Simulation summary

| Formula | Space group | Case | Theory | Remark | Formation energy [eV] |
|---|---|---|---|---|---|
| monoclinic Ge₂Si₃ | Cm | neutral Ge-site vacancy (VGe) (next to 4 Ge), silicon-rich, 30 atoms/cell | LDA | doubtful: it includes the strain energy of another functional's geometry | 3.19 |
| arsenic trisulfide (As₂S₃) | - | neutral S-site vacancy (VS) (site 1 of 6) in a sheet, sulfur-rich, 20 atoms/cell | PET-MAD-S 1.6 (machine-learned potential) | - | 0.71 |
| monoclinic Ge₂STe | Cm | neutral Ge self-interstitial (Geᵢ), 36-atom cell, chemical potentials of the pure elements | PBEsol | doubtful: it includes the strain energy of another functional's geometry | 0.77 |
| monoclinic Zn₅S₄Se | Cm | neutral Zn-site vacancy (VZn) (site 5 of 5), 30-atom cell, chemical potentials of the pure elements | PBEsol | - | 3.92 |
| monoclinic In₃Al₂P₅ | Cm | neutral P-site vacancy (VP) (site 3 of 5), 30-atom cell, chemical potentials of the pure elements | SevenNet-l3i5 (machine-learned potential) | - | 3.90 |
| monoclinic TaNbN₂ | Pm | neutral N-site vacancy (VN) (next to 5 Ta), 24-atom cell, chemical potentials of the pure elements | PET-MAD-S 1.6 (machine-learned potential) | - | 2.83 |
| trigonal W₄Se₇Te | P3m1 | neutral Se-site vacancy (VSe) (site 6 of 7), 36-atom cell, chemical potentials of the pure elements | rev-vdW-DF2 | - | 3.21 |
| tetragonal bismuth oxyselenide (Bi₂O₂Se) | I4/mmm | neutral Se-site vacancy (VSe), 25-atom cell, chemical potentials of the pure elements | LDA | doubtful: it includes the strain energy of another functional's geometry | 2.93 |
| Cd5ZnSSe5 | P3m1 | neutral Zn-on-Se antisite (site 2 of 5), 36-atom cell, from the pure elements | PBE+D3(BJ) | doubtful: it includes the strain energy of another functional's geometry | 3.89 |
| LaIn3 | Pm-3m | neutral La-on-In antisite, 32-atom cell, La-rich | PBE | - | -0.20 |
| rhombohedral Ti₄NbReIr₂ | R3̄m | neutral Re on the Ir site (ReIr), 32-atom cell, chemical potentials of the pure elements | optB88-vdW | doubtful: it includes the strain energy of another functional's geometry | 1.40 |
| monoclinic Ga₄AlSb₅ | Cm | neutral Sb on the Ga site (SbGa) (site 3 of 4), 30-atom cell, chemical potentials of the pure elements | PBEsol+D3 | doubtful: it includes the strain energy of another functional's geometry | 1.48 |
| orthorhombic TiSi₃O₈ | Cmmm | neutral Ti on the Si site (TiSi) (site 2 of 2), 24-atom cell, chemical potentials of the pure elements | PBE | doubtful: it includes the strain energy of another functional's geometry | -0.53 |
| monoclinic magnesium metagermanate (MgGeO₃) | C2/m | neutral Ge on the Mg site (GeMg), 30-atom cell, chemical potentials of the pure elements | PBE+D3 | doubtful: it includes the strain energy of another functional's geometry | 4.95 |
| orthorhombic VTi₃Si₄ | Pmmm | neutral vanadium on the Si site (site 1 of 2), 32-atom cell, chemical potentials of the pure elements | PBEsol | - | 0.61 |
| 1T-titanium diselenide | - | neutral Se self-interstitial (Seᵢ), titanium-rich, 27 atoms/cell | r²SCAN+D3(BJ)-ATM | - | 4.59 |
| orthorhombic HfTaNb₂N₄ | Pmm2 | neutral Hf-site vacancy (VHf), 32-atom cell, chemical potentials of the pure elements | vdW-DF-C09 | doubtful: it includes the strain energy of another functional's geometry | 2.82 |
| stannite CuZn₂InSe₄ | - | neutral In-site vacancy (VIn), 32-atom cell, chemical potentials of the pure elements | PW91 | doubtful: it includes the strain energy of another functional's geometry | 2.57 |
| trigonal TaMoS₂Se₂ | P3m1 | neutral Se on the Mo site (SeMo), 24-atom cell, chemical potentials of the pure elements | optB88-vdW | doubtful: it includes the strain energy of another functional's geometry | 5.69 |
| B2 AgCd | - | neutral Ag on the Cd site (AgCd), silver-rich, 32 atoms/cell | PBE | doubtful: it includes the strain energy of another functional's geometry | -0.13 |
| trigonal tantalum nitride (TaN) | P3̄m1 | neutral Ta-site vacancy (VTa), nitrogen-rich, 36 atoms/cell | r2SCAN | - | 0.14 |
| niccolite (nickel arsenide) | - | neutral Ni-site vacancy (VNi), arsenic-rich, 32 atoms/cell | PET-OMAD-S (machine-learned potential) | - | 0.24 |
| SnGe2 | P3m1 | neutral F interstitial, 24-atom cell, Ge-rich | SevenNet-0 (machine-learned potential) | - | -1.97 |
| monoclinic GeSi₄ | Cm | neutral Ge-site vacancy (VGe) (site 2 of 2), silicon-rich, 30 atoms/cell | PBE | - | 3.67 |